DFT results

DFT (PBEsol) predicts that Fe₂Mn₂PdPt (P2/m) (remark: not the ground state; without LO-TO splitting) has a highest zone-center phonon frequency of 302 cm⁻¹.